Calculated properties

* α-quartz silicon dioxide, P_Si-H_i, charge 0, C1 symmetry, local vibrational mode: the 2nd highest of 6, a bend or wag of H across its bond to P: RPBE at r2SCAN's lattice mode frequency (harmonic) 1392 cm⁻¹
* Al3Zr (I4/mmm), Cl on Al's site, the 4e Al site, D023 structure: PBEsol + defect scattering theory (remark: not checked against measurements) isotropic average of the dilute-limit defect resistivity per at.% 23.6 μΩ cm per at.%
* aqueous-phase cathodic half-reaction [Ce(OH)3(H2O)4]⁺ + H⁺ + e⁻ → [Ce(OH)2(H2O)5]⁺: PBE0-D3(BJ)/SMD//B3LYP-D4 with no outer waters (remark: the same calculation in ωB97M-V/SMD missed its lab check; the method's mean absolute error on like measurements is 0.38 V) standard redox potential (vs. SHE) 1.23 V
* gas-phase reaction ZrCl3(NHEt) → ZrCl3(NH2) + C2H4: transition-state theory on ωB97M-V//PBE0-D3(BJ) (remark: not checked against measurements) log10 k∞ (s⁻¹) at 200 °C -20.8, log10 k∞ (s⁻¹) at 300 °C -14.8, log10 k∞ (s⁻¹) at 400 °C -10.5
* (OH + H)/Si(100)-(2×1) (one pair per dimer, all OH on one side of the row), O atom (in CO2; bonded to C) of reacted CO2 (inserted into a surface Si-Si bond), surface coverage 0.85 nm⁻²: r2SCAN ΔSCF on r2SCAN+rVV10 geometries (remark: not checked against measurements; other products may be lower) initial-state contribution to the oxygen 1s chemical shift from oxygen bonded to carbon in CO2 vapour -1.98 eV
* hcp calcium: r2SCAN with spin–orbit coupling (remark: not checked against measurements) ρλ along the a axis at constant λ 17.8 ×10⁻¹⁶ Ω m², product of bulk resistivity and electron mean free path for current along c, with constant mean free path 14.2 ×10⁻¹⁶ Ω m², orientation-averaged ρ₀λ figure of merit in the constant-mean-free-path approximation 16.4 ×10⁻¹⁶ Ω m²
* gas-phase ion-pair formation e⁻ + SiPhCl2 → SiPhCl⁺ + Cl⁻ + e⁻: r2SCAN-D4//ωB97X-D3(BJ) (remark: not checked against measurements) thermochemical threshold E_th(0 K) 7.87 eV
* VRh3 (Pm-3m), (001) top surface, current along [100], single crystal with fully diffuse surfaces: r2SCAN + a Boltzmann size-effect model (remark: not checked against measurements; its bulk resistivity comes from a calculation that missed its lab check) electrical resistivity as a 5 nm thin film at 295 K 20.8 uOhm cm, electrical resistivity as a 10 nm thin film at 295 K 15.6 uOhm cm, electrical resistivity as a 20 nm thin film at 295 K 12.8 uOhm cm
* gas-phase abstraction Ir(acac)(cod) + OH → Ir(CH3C(O)CHC(CH2)O)(cod) + H2O, acac: acetylacetonate, cod: 1,5-cyclooctadiene: PBE0-D3(BJ)//ωB97X-D3(BJ) (remark: the same calculation in ωB97M-V missed its lab check on transition metals' reaction enthalpies) Δ_rH(298 K) -100.0 kJ mol⁻¹
* the reaction hfac* + HCOOH* → Hhfac* + HCOO* on Rh(211), Hhfac: hexafluoroacetylacetone (enol), hfac: hexafluoroacetylacetonate: rev-vdW-DF2 (remark: not checked against measurements) ΔE_rxn (species adsorbed separately) -0.68 eV
* an isolated pair of neutral P and Au atoms, lowest electronic state found, relative to the separate atoms: scalar-relativistic LDA (remark: not checked against measurements) two-body interaction energy at 1.2 Å separation 47.56 eV, two-body interaction energy at 1.3 Å separation 28.54 eV, two-body interaction energy at 1.4 Å separation 16.38 eV, two-body interaction energy at 1.5 Å separation 8.535 eV, two-body interaction energy at 1.6 Å separation 3.497 eV, two-body interaction energy at 1.8 Å separation -1.633 eV
* amorphous Al2O3 with 7.2 OH per nm², reaction OH* + MeSH → SMe* + H2O (MeSH = methanethiol), 1.11 nm² cell, gas at 10 Pa: transition-state theory on HSE06-D3(BJ)//r2SCAN+rVV10 (remark: r2SCAN+rVV10 missed its lab check on sticking probabilities; no saddle was found; one patch of a glass that a learned potential made; the product isn't quite the equation's; the slab has a lower form) base-10 logarithm of the per-site net rate in s⁻¹ at 150 °C, assuming no competing reactions -2.7, base-10 logarithm of the per-site net rate in s⁻¹ at 250 °C, assuming no competing reactions -2.0, base-10 logarithm of the per-site net rate in s⁻¹ at 350 °C, assuming no competing reactions -1.5, base-10 logarithm of the per-site net rate in s⁻¹ at 450 °C, assuming no competing reactions -1.1